According to r2SCAN, CaNb₄O₆ (P4/mmm) has a plasma frequency of 3.39 eV, a rms Fermi velocity of 5.22 ×10⁵ m/s, a resistivity times mean free path of 23.0 ×10⁻¹⁶ Ω m², a lowest plasma frequency of 3.19 eV, a highest plasma frequency of 3.48 eV and a resistivity times mean free path along best axis of 22.8 ×10⁻¹⁶ Ω m².
At the r2SCAN level, VRhH (P4/mmm) shows a mean Bader basin volume (V) of 9.4 Å³, a mean Bader basin volume (Rh) of 16.1 Å³ and a mean Bader basin volume (H) of 3.3 Å³.